DFT results

DFT (r2SCAN) predicts that Cd substituting for Bi in ZrPd6Bi (space group P4/mmm) (1 in 4) has a ΔE_sub of -1.22 eV.

DFT (r2SCAN) predicts that a vanadium substitutional on Al in monoclinic AlO4W (space group C2/m) (1 in 8) has an a of 9.175 Å, a b-axis lattice constant of 5.719 Å, a c-axis lattice parameter of 4.587 Å, an average distance from the dopant site to its 6 nearest neighbors of 1.998 Å and a relative change in volume per atom of 1.254 %.

PET-OMat-S (machine-learned potential) predicts that CuPb2 (space group Fm-3m) has an average volume per atom of 26.0 Å3/atom.

SCAN+rVV10 predicts that KAcSeTe (space group R3m) has a calculated maximum bandgap in the neighbourhood of the Fermi energy of 2.328 eV and a calculated energy of the lowest unoccupied state relative to the highest occupied state of 2.328 eV.

TM gives a (110)-oriented monoclinic In2Pd8Zn surface (space group C2/m) (11.7 Å film) a calculated band gap of 0.00 eV.

SevenNet-0 (machine-learned potential) gives tetragonal PRuSr (space group P4/nmm) (remark: without LO-TO splitting) a maximum zone-center phonon frequency (no LO-TO splitting) of 345 cm⁻¹.

HISS gives a W substitutional on Mo in monoclinic MoRh4 (space group C2/m) (1 in 6) an average DOS within approximately ±0.4 eV of the Fermi level of 0.775 states/eV per atom.

hybrid DFT (HSE06) gives tetragonal B2Cu2O6Sr (space group I4/mcm) (remark: not the ground state; doubtful) a calculated maximum bandgap in the neighbourhood of the Fermi energy of 3.356 eV.

PET-OMat-S (machine-learned potential) gives a Ge substitutional on In (next to 4 P) in orthorhombic In4NP3 (space group Amm2) (1 in 16) a ΔE_sub of -0.39 eV.

DFT (r2SCAN) gives a (11-20)-oriented rhombohedral HfN4TiV2 surface (space group R3m) (4.5 Å film) a surface formation energy of 2.59 J/m2.

AM05 gives HfZr3Mo4Si4 (space group Pm) an average DOS within approximately ±0.4 eV of the Fermi level of 0.476 states/eV per atom.

LAK gives a neutral S vacancy in MgPbSSe (space group P2/m) (32-atom cell, from the pure elements) (remark: doubtful: it includes the strain energy of another functional's geometry) an energy of formation of 2.53 eV.

r2SCAN+rVV10 gives cubic CaF6NiRb2 (space group Fm-3m) a largest local spin magnetic moment μ_spin of 1.763 μB.

DFT (PBEsol) predicts that a (111)-oriented cubic In2NSc6 surface (space group Fm-3m) (15.4 Å film) has a work function Φ of 3.90 eV.

DFT (PBEsol) predicts that triclinic HLi2PS4 (space group P1) has a calculated band gap of 2.58 eV.

DFT (r2SCAN) predicts that a (100)-oriented tetragonal H2PdZr2 surface (space group I4/mmm) (7.9 Å film) has a surface formation energy of 1.78 J/m2.

GAM predicts that a (010) film of ScHfAu4 (about 9 Å thick ({100} on the underlying tetragonal axes), with Pt for the outermost Au) has an average DOS within approximately ±0.2 eV of the Fermi level of 0.771 states/eV per atom.

WC predicts that a Cd substitutional on Ti in rhombohedral BaO3Ti (1 in 7) has a net μ_spin per cell of 1.995 μB and a largest local spin magnetic moment μ_spin of 0.138 μB.

hybrid DFT (HSE06) gives Fe3Pt2Ni (space group C2/m) a net magnetic moment μ of 1.89 μB/atom.

SevenNet-l3i5 (machine-learned potential) gives monoclinic Cu2S3Zr (space group C2/m) an isotropic shear modulus μ (Hill approximation) of 19.20 GPa, a Young's modulus E in the Hill approximation of 50.85 GPa, a ν_H of 0.325, an aggregate compressional wave velocity V_P of 4.001 km s⁻¹, a transverse elastic wave velocity in the polycrystal of 2.040 km s⁻¹ and a θ_D from elastic constants of 255.6 K.

hybrid DFT (HSE06) predicts that an Ag substitutional on Mg (next to 4 Mg and 12 Zn) in trigonal IrMg3Zn8 (space group P3m1) (1 in 9) has a ΔE_sub of -0.12 eV.

DFT (r2SCAN) predicts that rhombohedral CoIr3Ti2 (space group R-3m) has an average volume per atom of 14.8 Å3/atom.

HSE12s predicts that a Cd substitutional on Pd (site 2 of 3) in orthorhombic Pd12Sr (space group Immm) (1 in 24) has an average DOS within approximately ±0.4 eV of the Fermi level of 0.752 states/eV per atom.

SevenNet-l3i5 (machine-learned potential) predicts that a Mn substitutional on Ti in A15 AuTi3 (1 in 24) has a ΔE_sub of 0.60 eV.